{"compound": "RuIr(110) surface", "space_group": "P4/mmm", "system": "3.8-Å-thick slab", "method": "SevenNet-l3i5 (machine-learned potential)", "surface energy [J/m2]": 1.94}
{"compound": "LaMn2Si2(101) surface", "space_group": "I4/mmm", "system": "7.4-Å-thick slab", "method": "GGA-PBEsol", "work function [eV]": 4.44}
{"compound": "molybdenum monoarsenide(110) surface", "space_group": "I41md", "system": "5.9-Å-thick slab", "method": "GGA-PBEsol", "work function [eV]": 4.52}
{"compound": "aluminium antimonide(100) surface", "space_group": "I-4m2", "system": "10.9-Å-thick slab", "method": "GGA-PBE", "mean distance to the nearest neighbour [Å]": 2.878, "distance between the film's outermost nuclei [Å]": 8.913, "shortest distance between two atoms [Å]": 2.869}
{"compound": "CsRbNi2Cl6", "space_group": "P-6m2", "method": "LDA", "magnetic moment [μB/atom]": 0.40}
{"compound": "ordered Ga0.5Al0.5N", "system": "(11-20) thin film, approximately 8 Å thick", "method": "HSE06@PBE", "calculated smallest direct gap [eV]": 3.279}
{"compound": "zinc-blende cadmium(II) sulfide", "method": "GLLB-SC", "calculated band gap [eV]": 2.36, "lab value": "band gap = 2.42 eV (sphalerite, 298 K)"}
{"compound": "Y5Ru2(001) surface", "space_group": "C2/c", "system": "10.7-Å-thick slab", "method": "PET-OMat-S (machine-learned potential)", "surface energy [J/m2]": 1.16}
{"compound": "ScCl3", "system": "sheet", "method": "HSE03", "ionization potential [eV]": 9.00}
{"compound": "lithium hexafluoroaurate(10-10) surface", "space_group": "R-3", "system": "5.8-Å-thick slab", "method": "PET-OMAD-S (machine-learned potential)", "surface energy [J/m2]": 0.53}
{"compound": "BaHg", "space_group": "Pm-3m", "method": "PBE+D3(BJ)", "density of states within about 0.4 eV of the Fermi level [states/eV per atom]": 0.753}
{"compound": "rock-salt TiN", "space_group": "Fm-3m", "system": "C substituting for N, 1 in 16", "method": "GGA-PBEsol", "lattice constant a [Å]": 4.210, "mean distance from the doped site to its 6 nearest neighbours [Å]": 2.090, "change in volume per atom [%]": 0.405}
{"compound": "B2 AlNi", "space_group": "Pm-3m", "method": "GGA-PBE", "density of states within about 0.2 eV of the Fermi level [states/eV per atom]": 0.425, "mean Fermi velocity [10⁵ m/s]": 7.260}
{"compound": "Ge2Sc2S5", "space_group": "P-3m1", "system": "sheet, 1 layer", "method": "rev-vdW-DF2", "electron affinity [eV]": 5.21}
{"compound": "Al6P2As3Sb", "space_group": "Cm", "method": "GGA-PBEsol", "remark": "doubtful", "hole mass (harmonic mean over directions) [m_e]": 0.277}
{"compound": "SnCoO2", "space_group": "R-3m", "system": "In_Sn, substitution level 1/7", "method": "GGA-PBE", "density of states within about 0.4 eV of the Fermi level [states/eV per atom]": 0.267}